DFT results

compound, symmetry, theory, remark, result
orthorhombic BeBr₂, Ibam, r2SCAN+rVV10, -, single-crystal elastic constant C44 7.7 GPa; single-crystal elastic constant C55 4.7 GPa; single-crystal elastic constant C66 9.5 GPa
FePt5Ga2, Cmmm, r²SCAN, -, iron 3d occupation number per atom 6.4; barycentre of the filled part of the Fe 3d band referenced to the Fermi energy -3.82 eV; platinum 5d occupation number per atom 9.0; barycentre of the filled part of the Pt 5d band referenced to the Fermi energy -3.63 eV; gallium 4s occupation number per atom 1.3; barycentre of the filled part of the Ga 4s band referenced to the Fermi energy -7.12 eV
cubic PdBaGe, P2₁3, r²SCAN, "metallic, and in good metals electrons carry most of the heat", "electronic contribution to the thermal conductivity (WF law, PBEsol, 300 K) 14 W m-1 K-1; bulk-to-shear modulus ratio 2.90; longitudinal sound velocity 3.69 km s⁻¹; transverse speed of sound 1.79 km s⁻¹; average sound velocity 2.02 km s⁻¹; θD 202 K; minimum lattice contribution to the thermal conductivity 0.46 W m-1 K-1"
La2Al3Si2, C2/m, r²SCAN, -, ε′(633 nm) 1.5; absorptive part ε2 of the complex permittivity for 633 nm light 27
UPS, P4/nmm, r²SCAN, -, interband contribution to ε2 at 0.5 eV 26; interband contribution to ε2 at 0.75 eV 22; interband contribution to ε2 at 1 eV 26; interband contribution to ε2 at 1.25 eV 16; interband contribution to ε2 at 1.5 eV 12; interband contribution to ε2 at 2 eV 7.2
rhombohedral Cm₂H₄Se, R3̄m, r²SCAN, -, electron effective mass mn* (density of states) 6.2 m0; effective density of states for electrons at T = 300 K 3.9e+20 per cm³; E(next same-spin CB) − E(lowest CB) 0.26 eV; hole effective mass mh* 0.44 m0; valence-band density-of-states effective mass 0.86 m0; effective valence band density of states (300 K) 2e+19 per cm³
cubic PuMnBa₂O₆, Fm3̄m, r2SCAN+U, -, magnitude of the Mn spin magnetic moment with spin-orbit coupling 2.80 Bohr magnetons; magnitude of the Pu spin magnetic moment with spin-orbit coupling 3.24 Bohr magnetons
tetragonal Rh₂RuV, P4/mmm, r²SCAN, -, ħω_p 6.27 eV; root-mean-square Fermi velocity 4.95 ×10⁵ m/s; ρ·λ 6.84 ×10⁻¹⁶ Ω m²; minimum plasma energy ħω_p 5.94 eV; largest intraband plasma frequency 6.87 eV; best-axis ρλ 6.21 ×10⁻¹⁶ Ω m²
monoclinic Fe₄CaBaO₇, Cc, r2SCAN+U, -, electron effective mass m* 26.00 m0
monoclinic InNiSr, C2/m, r²SCAN, -, calculated E_gap 0.00 eV
monoclinic ZrTe₃, P2₁/m, r2SCAN+rVV10, -, unscreened Drude ħω_p 3.33 eV; lowest principal unscreened plasma frequency 0.74 eV; lowest plasmon energy 17.29 eV; solar energy absorption of an opaque layer 57 %; T_vis of a 10 nm film 47 %; hyperbolic window width 0.26 eV
C15H13NO5S, P-1, r2SCAN+rVV10, -, energy separation ΔE to the next valence band 0.07 eV
orthorhombic Al₆Fe₅Cr, Cmmm, r²SCAN, -, magnetic moment on the chromium atom 2.47 Bohr magnetons
rhombohedral SbI3, R-3, r2SCAN+rVV10, -, antimony electric field gradient (Vzz) 0.36 ×10²¹ V/m²; EFG asymmetry parameter η at the Sb site 0.00; magnitude of the Sb quadrupole coupling constant 4.68 MHz; highest Sb NQR frequency 1.40 MHz; iodine electric field gradient (Vzz) -43.5 ×10²¹ V/m²; EFG asymmetry parameter η at the I site 0.23
BaMg2Ga, P4/nmm, r²SCAN, -, unscreened Drude ħω_p 3.26 eV; lowest principal unscreened plasma frequency 2.36 eV; lowest plasmon energy 10.18 eV; LSPR quality factor −ε′/ε″ (λ = 633 nm) 0.37; solar energy absorption of an opaque layer 38 %; T_vis of a 10 nm film 27 %
monoclinic TiAl₂I₂Br₆, C2/m, r2SCAN+U+rVV10 shifted to the HSE06 gap, -, "nb(589 nm) 1.83; refractive index at 589 nm in a direction 6° from the a axis 1.92; n (λ = 589 nm, E nearly ⊥ ab) 1.97"